At the vdW-DF-cx level, bcc Nb shows a bulk modulus of 185 GPa. Measurements on it find a bulk modulus of 169 GPa (bcc).

According to GGA-PBEsol, the (1 1 0) facet of CsCl-type BeNi (5.5 Å film) has a work function of 5.1 eV.